DFT results

Task: estimate the r2SCAN+rVV10 result for an unsupported (010) thin film of polar orthorhombic HfO<sub>2</sub> (space group Pmn21) with a thickness of 6 metal-atom layers (H<sub>2</sub>O adsorbed on both surfaces at 1 per 26 Å² each, indexed to lattice parameters 3.4, 5.1 and 3.8 Å) (remark: not checked against measurements).
Answer: effective coordination number in cation layer 1 from the surface, averaged over both faces 6.5, effective coordination number in cation layer 2 from the surface, averaged over both faces 6.4 and effective coordination number in cation layer 3 from the surface, averaged over both faces 6.7

Task: estimate the rev-vdW-DF2 result for CHCC(ads) → CCC(ads) + H(ads) on Al-terminated D023-ZrAl<sub>3</sub>(110).
Answer: stretched C-H bond length in the TS geometry (bond breaking) 1.70 Å, modulus of the imaginary harmonic frequency of the transition structure on a rigid slab 1061 cm^-1, net Bader charge of the adsorbate at the transition state -3.05 e and ΔZPE‡ (forward) -0.14 eV

Q: What does HISS + one-dimensional multiphonon theory with HSE06 coupling give for F<sub>O</sub> in wurtzite BeO (total magnetization (μB): 1 for q = -2, 0 for q = -3, metastable minimum for q = -2) (remark: it has rearranged away from the named sites; one charge is never the lowest (negative U); one vibration describes it poorly; the repulsion is overstated; depends on where the coupling is taken; such values missed their lab check badly, and real capture can be far faster)?
A: The σ<sub>n</sub> (direct multiphonon, 300 K, q = -2) is 2.8e-20 cm².

Task: estimate the r2SCAN on r2SCAN+rVV10 geometries result for a C atom (in C5O5W; bonded to O and W) of reacted W(CO)6 (split into C5O5W (on Cu) and CO (on Cu)) on bare Cu(100) surface (adsorbed at a surface density of 0.99 × 10¹⁴ per cm²) (remark: other products may be lower).
Answer: net Bader charge of the carbon atom in the ground state 0.91 e

Task: estimate the ωB97M-V//ωB97X-D3(BJ) result for the gas-phase protolysis Ni(CH2CHCH2)Cp + H2O2 → Ni(OOH)Cp + CH3CHCH2 (remark: this method missed its lab check on activation energies).
Answer: enthalpy of activation at 298 K (triplet pathway, from separated reactants) 59.1 kJ/mol

Task: estimate the HSE06 on r2SCAN+rVV10 geometries result for GaInSeTe<sub>2</sub> monolayer (α-In<sub>2</sub>Se<sub>3</sub> type, Te-Ga-Se-In-Te bottom to top) (polar initial geometry, 4-coordinated metal lower and 6-coordinated metal upper, then relaxed) (remark: not checked against measurements).
Answer: out-of-plane dipole moment per unit area P_2D (positive upward) -10.29 pC/m and electrostatic potential step ΔV (upper minus lower vacuum) -1.163 V

Q: What does optB88-vdW//rev-vdW-DF2 give for TiBr<sub>4</sub>(ads) → TiBr<sub>3</sub>(ads) + Br(ads) on Al-terminated Al<sub>3</sub>Ti(110), CH<sub>3</sub>-precovered at 7.1 nm⁻² (slab cell with a surface area of 1.4 nm²) (remark: the same calculation in rev-vdW-DF2 missed its lab check on clean surfaces' barriers; an adsorbed state may be short-lived; the layer has a lower arrangement that the search missed; the search may have missed a lower arrangement of the layer; the layer is metastable; getting through the layer probably has a higher barrier)?
A: The E<sub>TS</sub> − E<sub>IS</sub>, with the adsorbed reactant as initial state is 1.44 eV.

Q: What does DD-PBE0 on HSE06 geometries give for La on Zr's site next to W on Hf's site in HfZrO4 in Pc (polar orthorhombic phase, Hf and Zr in alternate (001) planes, charge 0, spin 1/2, about C1 symmetry, nucleus: Zr with 7 O at 2.03 to 2.26 Å, 3.46 Å from the atom with the most spin)?
A: The atomic spin population (Voronoi partitioning) is 0.004 electrons.

Q: What does DFT-PBEsol give for Pca2₁ ZrO<sub>2</sub> with Ga on 3.12% and V on 3.12% of the cation sites (0 GPa, Zr<sub>30</sub>GaVO<sub>64</sub> quasirandom supercell, single configuration) (remark: not checked against measurements)?
A: The arithmetic mean of the Voigt and Reuss bulk moduli is 188 GPa and the shear modulus (Voigt–Reuss–Hill average) is 91 GPa.

Task: estimate the rev-vdW-DF2 result for the band of the Si-N stretch of NH2 bonded to Si (mixed with the motion of the slab's own bonds; 6 modes per cell) at the reacting site before the step N-MoF5* + N2H4 → N-MoF4(NHNH2)* + HF (earlier: MoF6 binds at N-H and loses F as HF; one surface proton had also moved) on (0001) face of beta-Si<sub>3</sub>N<sub>4</sub> carrying 6.0 NH<sub>2</sub> sites and 6.0 NH sites per nm² (1.5 nm² per periodic cell).
Answer: average interatomic distance in the bonds that stretch 1.726 Å

Q: What does rev-vdW-DF2 give for the band of the W-F stretch of F bonded to W (the 2nd highest in wavenumber of 3 such; one mode per cell) at the reacting site before the step O-WF5* + H2O → O-WF4(OH)* + HF (earlier: WF6 binds at O-H and loses F as HF) on amorphous InGaZnO<sub>4</sub> surface carrying 6.9 × 10¹⁴ OH/cm² (1.2 nm² per periodic cell) (remark: not checked against measurements; one small patch, and a learned potential made the glass)?
A: The IR band intensity per simulation cell (electric field along the surface normal) is 20 km/mol.

Q: What does harmonic transition-state theory on r2SCAN+rVV10//rev-vdW-DF2 give for the H-transfer step N<sub>2</sub>H<sub>4</sub>(ad) + hfac(ad) → NH<sub>2</sub>NH(ad) + hfacH(ad) on the (100) facet of Ir (Hhfac: hexafluoroacetylacetone (enol), hfac: hexafluoroacetylacetonate) (remark: the same calculation in rev-vdW-DF2 missed its lab check on barriers)?
A: The lg(k<sub>f</sub>/s⁻¹) at 200 °C, site-normalised, unit coverages is 9.8, the lg(k<sub>f</sub>/s⁻¹) at 300 °C, site-normalised, unit coverages is 10.3, the lg(k<sub>f</sub>/s⁻¹) at 400 °C, site-normalised, unit coverages is 10.6 and the log10 k<sub>b</sub> (s⁻¹ per site, unit coverages) at 300 °C is 8.3.